Computed values

1. V_O–H complex near the a-Al2O3/1L-MoS2 interface, 1.5 Å into the amorphous Al2O3 from interface 1: TASK (remark: one site in one model; shallow levels aren't counted; the passivant doesn't stay bonded at the defect; includes a wider rearrangement of the stack; its depth differs with its charge) stable charge across the gap of monolayer MoS2 3 e
2. an O vacancy near the interface of amorphous HfO2 on monolayer MoS2, 4.3 Å into the amorphous HfO2 from interface 2, at a site bonded to 4 Hf: HISS (remark: one site in one model; shallow levels aren't counted; includes a wider rearrangement of the stack; a lower structure may be missing) stable charge across the gap of monolayer MoS2 2 e